r²SCAN predicts that KGaSnO4 (C2/m) (temperature: 300) has a r2SCAN Boltzmann-transport lattice thermal conductivity κ_l along the best-conducting direction at room temperature of 7.17 W/mK, a direction-averaged phonon thermal conductivity of the isotopically pure crystal at room temperature from the Boltzmann transport equation with r2SCAN of 5.51 W/mK, a τ_4ph⁻¹/τ_tot⁻¹ for heat-carrying modes (r2SCAN-BTE, T = 300 K) of 7 % and a r2SCAN BTE mean free path Λ_50 at 50% thermal conductivity accumulation at room temperature of 18.9 nm.

r²SCAN predicts that M'-YTaO4 (P2/c) (temperature: 300) has a r2SCAN Boltzmann-transport lattice thermal conductivity κ_l along the best-conducting direction at room temperature of 7.71 W/mK, a direction-averaged phonon thermal conductivity of the isotopically pure crystal at room temperature from the Boltzmann transport equation with r2SCAN of 6.42 W/mK, a τ_4ph⁻¹/τ_tot⁻¹ for heat-carrying modes (r2SCAN-BTE, T = 300 K) of 4 %, a r2SCAN BTE mean free path Λ_50 at 50% thermal conductivity accumulation at room temperature of 21.8 nm, a κ_L along a at room temperature (BTE, r2SCAN) of 7.03 W/mK and a phonon thermal conductivity along b at room temperature from r²SCAN Boltzmann transport calculations of 4.56 W/mK.